AlB$_2$P$_2$As (P3m1) by PBE → theoretical E$_{gap}$ 0.00 eV